## La2FeAlO6 (R-3)
PET-OMat-S (machine-learned potential) results
lowest optical phonon at the zone centre (negative if imaginary): 46.53 cm⁻¹

## Sc3InAl2N6 (P3m1), at 4 GPa
PBEsol results
lowest optical phonon at the zone centre (negative if imaginary): 95.93 cm⁻¹

## In3PSb2 (I-4m2), +0.5% (001) biaxial strain
PBE results
lowest optical phonon at the zone centre (negative if imaginary): 35.71 cm⁻¹

## AgLiSb2F12 (R-3m)
PET-MAD-S 1.6+D3(BJ) (machine-learned potential) results
lowest optical phonon at the zone centre (negative if imaginary): -57.07 cm⁻¹

## Cd2HgS3 (Imm2), -1.5% (001) biaxial strain
MACE-MPA-0+D3(BJ) (machine-learned potential) results
lowest optical phonon at the zone centre (negative if imaginary): 27.53 cm⁻¹

## HgZnSSe (P3m1)
PET-MAD-S 1.6 (machine-learned potential) results
lowest optical phonon at the zone centre (negative if imaginary): 18.01 cm⁻¹

## CsPbHBr2 (P4/mmm)
LDA results
remark: doubtful
lowest optical phonon at the zone centre (negative if imaginary): -1124 cm⁻¹

## HfWN (Cm)
PET-MAD-S 1.6 (machine-learned potential) results
lowest optical phonon at the zone centre (negative if imaginary): 87.30 cm⁻¹

## defect chalcopyrite cadmium gallium telluride
PBE results
lowest optical phonon at the zone centre (negative if imaginary): 49.57 cm⁻¹

## GeHf2O6 (C2)
MACE-MPA-0+D3(BJ) (machine-learned potential) results
lowest optical phonon at the zone centre (negative if imaginary): 93.12 cm⁻¹

## ZnMn3Te4 (P-3m1)
PET-OMat-S (machine-learned potential) results
lowest optical phonon at the zone centre (negative if imaginary): 41.08 cm⁻¹

## rhombohedral indium monoselenide, +2.25% [11-20] uniaxial strain
PET-MAD-S 1.6+D3(BJ) (machine-learned potential) results
lowest optical phonon at the zone centre (negative if imaginary): 36.13 cm⁻¹

## MoRu2Pt2Al4 (P3m1)
PET-OMat-S (machine-learned potential) results
lowest optical phonon at the zone centre (negative if imaginary): 55.97 cm⁻¹

## Li4CaSe2I2 (P4/mmm)
MACE-MPA-0 (machine-learned potential) results
lowest optical phonon at the zone centre (negative if imaginary): 36.83 cm⁻¹

## GaBP2 (P-4m2)
r2SCAN results
lowest optical phonon at the zone centre (negative if imaginary): 183.8 cm⁻¹

## LaAgO2 (R-3m), at 10 GPa
PBEsol results
lowest optical phonon at the zone centre (negative if imaginary): 83.05 cm⁻¹
mean electronic relative permittivity: 5.184
long-wavelength refractive index (mean over directions): 2.277
birefringence (extraordinary less ordinary index): -0.118

## BaSc2ZrO6 (P4/mmm)
PBEsol results
lowest optical phonon at the zone centre (negative if imaginary): -292.4 cm⁻¹

## TeMoO6 (P4/mmm)
PET-OMAD-S (machine-learned potential) results
lowest optical phonon at the zone centre (negative if imaginary): -375.1 cm⁻¹

## α-gallium nitride, under 10 GPa pressure
Tersoff (force field) results
lowest optical phonon at the zone centre (negative if imaginary): 151.1 cm⁻¹

## Zr3CN2 (C2/m)
PET-OMat-S (machine-learned potential) results
lowest optical phonon at the zone centre (negative if imaginary): 151.4 cm⁻¹

## Ti3Mo4 (C2/m)
PET-OMAD-S (machine-learned potential) results
lowest optical phonon at the zone centre (negative if imaginary): 122.5 cm⁻¹

## Ba2TiSnO6 (Fm-3m)
PBE results
lowest optical phonon at the zone centre (negative if imaginary): 118.6 cm⁻¹
mean electronic relative permittivity: 5.354
long-wavelength refractive index (mean over directions): 2.314
birefringence (extraordinary less ordinary index): 0.000

## NbMnSi2 (Pmn2_1)
PET-OMat-S (machine-learned potential) results
lowest optical phonon at the zone centre (negative if imaginary): 121.2 cm⁻¹

## CdHgZn2S4 (P3m1), -1% (10-10) biaxial strain
Stillinger-Weber (force field) results
lowest optical phonon at the zone centre (negative if imaginary): 49.69 cm⁻¹

## fluorite-type nickel disilicide, under 1.5 GPa pressure
PBEsol results
lowest optical phonon at the zone centre (negative if imaginary): 319.1 cm⁻¹

## Sc4CdSnC2 (P-6m2)
SevenNet-l3i5 (machine-learned potential) results
lowest optical phonon at the zone centre (negative if imaginary): 52.14 cm⁻¹

## RhPt (R-3m), +1.2% shear strain between [1-100] and [11-20]
PET-OMAD-S (machine-learned potential) results
lowest optical phonon at the zone centre (negative if imaginary): 126.5 cm⁻¹

## Pb2SSe, sheet
PET-OMat-S (machine-learned potential) results
lowest optical phonon at the zone centre (negative if imaginary): 32.36 cm⁻¹

## MnFe2 (P-3m1)
MEAM (force field) results
lowest optical phonon at the zone centre (negative if imaginary): 143.5 cm⁻¹

## rutile magnesium fluoride (P4_2/mnm)
PBE results
lowest optical phonon at the zone centre (negative if imaginary): 92.47 cm⁻¹
mean electronic relative permittivity: 2.010
long-wavelength refractive index (mean over directions): 1.418
birefringence (extraordinary less ordinary index): 0.013
experiment: electronic permittivity = 1.91 (rutile), refractive index = 1.35 (at 4000 nm), size of the birefringence = 0.012 (single crystal, at 589.3 nm)

## tantalum phosphide (TaP) (I4_1md), -2.4% [100] uniaxial strain
PET-OMAD-S (machine-learned potential) results
lowest optical phonon at the zone centre (negative if imaginary): 133.5 cm⁻¹

## 1T-niobium diselenide
PBE+D3(BJ) results
lowest optical phonon at the zone centre (negative if imaginary): 150.2 cm⁻¹